DFT results

Co2Hf3Ge3 (001) surface in Cmcm, 6.6 Å film by SevenNet-l3i5 (machine-learned potential) → specific surface energy 1.39 J/m²
NiCoCaP2 (100) surface in I-4m2, 7.7 Å film by PBEsol → specific surface energy 1.43 J/m²
Cu4Ag3Pt (11-20) surface in R3m, 6.8 Å film by LDA (remark: doubtful: it includes the strain energy of another functional's geometry) → specific surface energy 1.87 J/m²
diiron boride (Fe2B) in I4/mcm, (101)-oriented surface, 8.0 Å film by PET-OMat-S (machine-learned potential) → specific surface energy 2.73 J/m²
white tin (tin), (001)-oriented surface, 4.0 Å film by LDA (remark: doubtful: it includes the strain energy of another functional's geometry) → specific surface energy 0.66 J/m² [experiment: Sn (I41/amd): mean surface energy = 0.673 J/m² (at melting point, in vacuum, zero creep)]
Pd2SiGe in Pmc21, (010) surface, 6.2 Å film by PBEsol → specific surface energy 1.75 J/m²
BiLa2O2 (100) surface in I4/mmm, 6.1 Å film by PBE → specific surface energy 0.72 J/m²
4H-Ag in P63/mmc, (0001) surface, 11.7 Å film by LDA (remark: doubtful: it includes the strain energy of another functional's geometry) → specific surface energy 1.17 J/m² [experiment: Ag (Fm-3m): mean surface energy = 1.14 J/m² (crystal-vapour)]
LiMnAs in P4/nmm, (100) surface, 5.7 Å film by PET-OMat-S (machine-learned potential) (remark: not the ground state) → specific surface energy 0.68 J/m²
NiPdGeSi (010) surface in Pmc2_1, 11.8 Å film by PBEsol → specific surface energy 1.85 J/m²
ZnHgTe2 in R3m, (11-20) surface, 11.3 Å film by PBEsol+U (remark: doubtful: it includes the strain energy of another functional's geometry) → specific surface energy 0.22 J/m²
PdIrSi2 (010) surface in Pmn2_1, 10.8 Å film by r2SCAN+rVV10 (remark: doubtful: it includes the strain energy of another functional's geometry) → specific surface energy 2.61 J/m²
Al4CuPt (100) surface in I422, 12.1 Å film by LDA → specific surface energy 1.62 J/m²
marcasite iron ditelluride (001) surface in Pnnm, 7.7 Å film by PBEsol → specific surface energy 1.09 J/m²
B2 NiMn in Pm-3m, (110) surface, 8.1 Å film by vdW-DF2 (remark: doubtful: it includes the strain energy of another functional's geometry) → specific surface energy 1.53 J/m²
Co2BaAs2 (101) surface in I4/mmm, 7.3 Å film by MACE-MPA-0 (machine-learned potential) → specific surface energy 0.89 J/m²
GaSc3N4 (100) surface in I4/mmm, 9.0 Å film by PET-OMat-S (machine-learned potential) → specific surface energy 0.99 J/m²
ZnMgO2 (010) surface in Pmc2_1, 5.6 Å film by PBEsol → specific surface energy 1.24 J/m²
VPt3 in Pm-3m, (111) surface, 8.9 Å film by PBEsol → specific surface energy 2.01 J/m²
WMoSi4 in Cmmm, (100) surface, 9.0 Å film by PBE (remark: doubtful: it includes the strain energy of another functional's geometry) → specific surface energy 2.22 J/m²
NbTaHfC3 (010) surface in Imm2, 6.7 Å film by PBEsol → specific surface energy 1.77 J/m²
AlNiMnSi (110) surface in F-43m, 8.0 Å film by MACE-MPA-0 (machine-learned potential) → specific surface energy 1.27 J/m²
delta-hafnium nitride (001) surface, 4.5 Å film by r2SCAN+SOC (remark: doubtful: it includes the strain energy of another functional's geometry) → specific surface energy 1.69 J/m²
WGeSi (110) surface in I4mm, 11.6 Å film by PBE → specific surface energy 1.95 J/m²